DFT-LDA run on L12 AuCu3 (Pm-3m, no. 221), Zr atom occupying an Au lattice site, substituted fraction x = 1/8 finished: density of states N(E) averaged over approximately EF ± 0.4 eV = 0.335 states/eV per atom
GGA-PBEsol run on monoclinic U-Fe-Al compound UFe8Al4 (C2/m, no. 12), Ge atom occupying an Al lattice site, substituted fraction x = 1/8 (remark: doubtful) finished: density of states N(E) averaged over approximately EF ± 0.4 eV = 1.094 states/eV per atom, spin polarisation near the Fermi level = -21.05 %, total magnetic moment per cell = 21.82 μB, max. atomic spin moment ms = 1.758 μB
HSE06 hybrid DFT run on tetragonal hafnium germanide Hf3Ge2 (P4/mbm, no. 127), Ti atom occupying a Ge lattice site, substituted fraction x = 1/12 finished: density of states N(E) averaged over approximately EF ± 0.4 eV = 0.475 states/eV per atom
HSE06 hybrid DFT run on monoclinic NiRu3Co4Si3Ge (Pm, no. 6) finished: density of states N(E) averaged over approximately EF ± 0.4 eV = 0.333 states/eV per atom
GGA-PBEsol run on tetragonal Ta-Nb-Co-Al compound TaNbCo3Al3 (P4mm, no. 99) finished: density of states N(E) averaged over approximately EF ± 0.4 eV = 0.825 states/eV per atom, spin polarisation near the Fermi level = 1.45 %, max. atomic spin moment ms = 0.142 μB
HSE06 hybrid DFT run on rhombohedral Sc-Fe-Co compound Sc2FeCo3 (R-3m, no. 166), Hf atom occupying a Sc lattice site, substituted fraction x = 1/8 finished: density of states N(E) averaged over approximately EF ± 0.4 eV = 0.398 states/eV per atom, spin polarisation near the Fermi level = -23.78 %, total magnetic moment per cell = 20.63 μB, max. atomic spin moment ms = 2.924 μB
TM run on IrInO4 (I41md), neutral In vacancy, 24-atom cell finished: density of states N(E) averaged over approximately EF ± 0.4 eV = 0.617 states/eV per atom
GGA-PBEsol run on tetragonal yttrium ruthenium germanide YRu2Ge2 (I4/mmm, no. 139), Sb atom occupying a Ge lattice site, substituted fraction x = 1/10 finished: density of states N(E) averaged over approximately EF ± 0.4 eV = 0.536 states/eV per atom